Computed values

Formula, Symmetry, System, Theory, Remark, Result
alpha-quartz silica, P3_221, "interstitial hydrogen atom complexed with an oxygen interstitial, net charge +1 e", r²SCAN, -, QTAIM charge of a single O atom 4.0 Å away from the defect centre -1.60 e
H-terminated Si0.5Ge0.5(100)-(2×1) (one H per dimer atom), -, "O atom (bonded to 2 O) of intact adsorbed O3, adsorbate coverage of 0.82 per nm²", r²SCAN on r²SCAN+rVV10 geometries, "one random arrangement of the alloy; at best metastable, as a reacted form is lower; a bond of the surface opens; less sure, as electrons probably drifted into a level that the hole pulls down", atoms-in-molecules (AIM) charge on O with the core vacancy present and its charge counted -0.01 e; adsorbate's uptake of Bader electrons in response to core ionisation (overstates the charge transfer) 0.62
"Al2O3 (amorphous, 7.2 surface OH per nm²)", -, "surface O atom (bonded to H and Al, and to Mg of the adsorbate; 0.2 Å below the adsorbate-free surface's top heavy atom) beside intact adsorbed MgCp2, adsorbate coverage of 0.90 per nm²", r²SCAN on r²SCAN+rVV10 geometries, "one small patch, and a learned potential made the glass; the surface is metastable, as it has a lower form; partly dissociated, with a bond stretched by over 18%; a bond of the surface opens", ground-state QTAIM charge of O -1.49 e; atoms-in-molecules (AIM) charge on O with the core vacancy present and its charge counted -0.90 e
beta-Ga2O3, C2/m, "S on O's site, charge +2, on the O site with 3 Ga at 1.84 to 1.94 Å", r²SCAN, -, QTAIM charge of a single O atom 1.7 Å away from the defect centre -1.17 e; QTAIM charge of a single Ga atom 2.2 Å away from the defect centre 1.80 e; QTAIM charge of a single Ga atom 2.4 Å away from the defect centre 1.92 e; QTAIM charge of a single Ga atom 2.7 Å away from the defect centre 1.94 e; q_Bader(O) averaged over 2 atoms 2.8 Å from the defect center -1.29 e; QTAIM charge of a single Ga atom 2.9 Å away from the defect centre 1.91 e
bare monoclinic-phase HfO2 (001) substrate, -, "surface O atom (bonded to H and 2 Hf; donating an H bond to O; level with the adsorbate-free surface's top heavy atom) beside reacted acetylacetone (enol) (split into C5H7O2 (on Hf) and H (on O)), adsorbate coverage of 0.95 per nm²", r²SCAN on r²SCAN+rVV10 geometries, "the surface is metastable, as it has a lower form; other products may be lower", ground-state QTAIM charge of O -1.37 e; atoms-in-molecules (AIM) charge on O with the core vacancy present and its charge counted -0.83 e
HfZrO4, Pc, "Y on Hf's site, polar orthorhombic phase, Hf and Zr in alternate (001) planes, charge -1", r²SCAN, -, q_Bader(O) averaged over 2 atoms 2.2 Å from the defect center -1.35 e; q_Bader(O) averaged over 5 atoms 2.3 Å from the defect center -1.34 e; QTAIM charge of a single O atom 3.2 Å away from the defect centre -1.34 e; q_Bader(Zr) averaged over 4 atoms 3.5 Å from the defect center 2.67 e; QTAIM charge of a single O atom 3.5 Å away from the defect centre -1.32 e; QTAIM charge of a single Hf atom 3.5 Å away from the defect centre 2.65 e
IGZO, P2/m, "gold dopant on a gallium site, Ga and Zn ordered in rows, charge 0, atom: O with 2 Zn at 1.91 Å and 1 Ga at 1.92 Å, 2.5 Å from the defect", r²SCAN, -, O Bader charge q (ground state) -1.25 e; shift in the QTAIM atomic charge of O from its value in the defect-free crystal 0.05 e
baddeleyite (zirconia), -, "fluorine dopant on an oxygen site complexed with the zirconium vacancy, q = -3, 3-fold coordinated O site, host O–Zr bond lengths 2.05–2.16 Å", r²SCAN, -, "Bader charge on a single O atom at 2.4 Å from the defect centre, the lower of 2 distinct values there -1.29 e; q_Bader(O) at 2.4 Å from the defect centre (mean of 2 atoms, higher-valued of 2 distinct sets there) -1.21 e; QTAIM charge of a single Zr atom 2.7 Å away from the defect centre 2.66 e; QTAIM charge of a single O atom 2.9 Å away from the defect centre -1.30 e; QTAIM charge of a single O atom 3.0 Å away from the defect centre -1.27 e; QTAIM charge of a single Zr atom 3.0 Å away from the defect centre 2.66 e"
ruthenium, P6_3/mmc, "oxygen diffusing interstitially, at the highest-energy saddle point for 3D diffusion, O coordinated by 3 Ru", r²SCAN, -, O Bader charge -0.98 e; QTAIM atomic basin volume of O 7.1 Å³
additional O atom in a-Ru50Ta50, -, "in one simulation cell, at the energetically most favorable site, 2.04, 2.10, 2.11 and 2.13 Å from neighboring Ta atoms", r²SCAN, a learned potential made the glass, q_Bader(O) -1.33 e; est. partial vol. of O 6.6 Å³; maximum host-atom displacement (Ru atom) 0.18 Å
monoclinic HfO2(010) between TiN(001) electrodes, -, O atom (bonded to 2 Hf at 1.97 to 2.10 Å and 1 Ti at 2.08 Å; 3.0 Å from the defect's centre; 2.0 Å into the monoclinic HfO2(010) from the electrode's outer plane) at interstitial F (2.0 Å into the monoclinic HfO2(010) from the electrode's outer plane) in a stack, r²SCAN, "one small model of the interface; the stack has a lower, rebuilt form; includes a wider rearrangement of the stack; atoms move off their sites", "ground-state QTAIM charge of O -1.32 e; electron accumulation on the atom upon its core ionization, counted over bands within approx. 1 eV of the Fermi level -0.01"
"(0001)-oriented wurtzite-phase ZnO, surface-hydroxylated to 5.6 bridging OH groups/nm²", -, "surface O atom (bonded to H and 2 Zn; donating an H bond to O; 0.1 Å above the adsorbate-free surface's top heavy atom) beside the adsorbed product of the step O-H* + Hf(NMe2)4 → O-Hf(NMe2)3* + HNMe2, adsorbate coverage of 0.92 per nm²", r²SCAN on r²SCAN+rVV10 geometries, the slab has an unscreened polarization field; the product may have lower forms, ground-state QTAIM charge of O -1.29 e; atoms-in-molecules (AIM) charge on O with the core vacancy present and its charge counted -0.82 e
additional O atom in a-Mo2C, -, "in one simulation cell, at the energetically most favorable site, 2.03, 2.05, 2.09 and 2.10 Å from neighboring Mo atoms", r²SCAN, a learned potential made the glass, q_Bader(O) -1.17 e; est. partial vol. of O 5.0 Å³; maximum host-atom displacement (Mo atom) 0.21 Å
"hydroxylated bixbyite In2O3(111), with 3.4 bridging OH per nm²", -, "surface O atom (bonded to H and 3 In; donating an H bond to S; 0.9 Å below the adsorbate-free surface's top heavy atom) beside reacted EtSH (split into C2H5S (on In) and H (on O)), coverage 0.56 per nm²", r²SCAN on r²SCAN+rVV10 geometries, other products may be lower, ground-state QTAIM charge of O -1.33 e; atoms-in-molecules (AIM) charge on O with the core vacancy present and its charge counted -0.88 e
pristine (001) facet of C54-type TiSi2, -, "O atom (bonded to C, and to Si and Ti of the surface) of intact adsorbed EtCOOH, adsorbate coverage of 0.64 per nm²", r²SCAN on r²SCAN+rVV10 geometries, "the thin slab distorts; the surface is metastable, as it has a lower form; a bond of the surface opens", ground-state QTAIM charge of O -1.37 e; atoms-in-molecules (AIM) charge on O with the core vacancy present and its charge counted -0.84 e; adsorbate's uptake of Bader electrons in response to core ionisation (overstates the charge transfer) 0.43